Calculated properties

According to transition-state theory on r²SCAN+rVV10, the reaction C6H13S* + H* → HexSH at a full inhibitor layer of hexanethiol (bound by HexSH + OH* → C6H13S* + H2O; 4.5 per nm²) on a-Al2O3 (7.2 OH/nm²) (1.11 nm² periodic slab model) (remark: this method missed its lab check on layers' densities and losses; one patch of a glass that a learned potential made; the slab has a lower form) has a Arrhenius activation energy of the forward reaction (250 °C) of 0.96 eV, a log10 of the prefactor of the forward reaction in s⁻¹ (250 °C) of 13.4, a log10 of the rate constant of the forward reaction in s⁻¹ (250 °C) of 4.1, a log10 of the reverse rate constant in s⁻¹ (250 °C) of 6.1, a Arrhenius activation energy of desorption of the gaseous product (250 °C) of 1.33 eV and a log10 of the prefactor of desorption of the gaseous product in s⁻¹ (250 °C) of 19.3.

According to transition-state theory on optB88-vdW//r²SCAN+rVV10, the reaction C5H7O2* + H* → Hacac at a full inhibitor layer of acetylacetone (enol) (bound by Hacac + OH* → C5H7O2* + H2O; 3.3 per nm²) on a-HfO2 (6.7 OH/nm²) (1.19 nm² periodic slab model) (remark: r2SCAN+rVV10 missed its lab check on layers' densities and losses; one patch of a glass that a learned potential made) has a Arrhenius activation energy of the forward reaction (250 °C) of 1.39 eV, a log10 of the rate constant of the forward reaction in s⁻¹ (250 °C) of 0.1, a log10 of the reverse rate constant in s⁻¹ (250 °C) of 7.9, a Arrhenius activation energy of desorption of the gaseous product (250 °C) of 1.57 eV and a log10 of the rate constant of desorption of the gaseous product in s⁻¹ (250 °C) of 3.2.